At the BLYP level, In$_{2}$AlAs$_{3}$(100) surface in C2, no. 5 (12.6 Å slab) shows a valence band maximum below the vacuum level of 4.73 eV.
According to r2SCAN+D3(BJ), a sheet of CdPSe2S in C2/m (2 layers) has a valence band maximum below the vacuum level of 6.00 eV.
According to WC, a (11-20)-oriented surface of LiN$_{3}$ (lithium azide) in R-3m, no. 166 (6.5 Å slab) has a valence band maximum below the vacuum level of 6.21 eV.
According to optPBE-vdW, PtPdTe$_{2}$Se$_{2}$(010) surface in Pc, no. 7 (6.5 Å slab) has a valence band maximum below the vacuum level of 5.19 eV.
According to GGA-PBEsol, scheelite-type hafnium germanate(101) surface (8.8 Å slab) has a valence band maximum below the vacuum level of 6.25 eV.
At the DFT-LDA level, Sr$_{3}$PbTe$_{4}$(110) surface in P4/mmm, no. 123 (13.1 Å slab) shows a valence band maximum below the vacuum level of 4.80 eV.
At the r²SCAN level, a freestanding sheet of In$_{6}$Ga$_{2}$TeSe$_{7}$ (remark: doubtful) shows a valence band maximum below the vacuum level of 6.02 eV.
According to r²SCAN, a (010) film of In5P4Sb (about 11 Å thick ({110} on the underlying cubic axes)) has a valence band maximum below the vacuum level of 4.78 eV.